DFT results

r2SCAN run on Rb4HgF6 (R-3c, No. 167) finished: atomic volume = 20.3 Å³/atom